Calculated properties

formula	space group	functional	shear modulus of elasticity [GPa]	Young's modulus [GPa]
potassium gallium oxide (K2Ga4O7)	P2_1/c, no. 14	r2SCAN+rVV10	37	92
InMgPSe	R3m, no. 160	r2SCAN+rVV10	24	64
Ni-Pt compound NiPt2	I4/mmm, no. 139	r²SCAN	98	260
Sc4Se5S	C2/m	r²SCAN	32	79
CaCuSi2	P21/m	r²SCAN	58	143
distrontium copper trioxide (Sr2CuO3)	Immm, no. 71	r²SCAN	61	153
PtSi64	R-3m	r²SCAN	67	163
dimolybdenum trioxide (Mo2O3)	R-3c, no. 167	r²SCAN	169	425
bismuth tin telluride (Bi2SnTe4)	R-3m, no. 166	r2SCAN+rVV10	22	55
lead manganese oxide (Pb2Mn3O8)	C2/m, no. 12	r2SCAN+rVV10	40	103
niobium beryllium boride (Nb3Be2B2)	Immm, no. 71	r²SCAN	190	446
NaSc3S4	R-3m	r²SCAN	44	111